Mo6B3C (Amm2) by HSE12 → volume per atom 11.0 Å3/atom
strontium pernitride (C2/c) by DFT-HSE06 → volume per atom 15.4 Å3/atom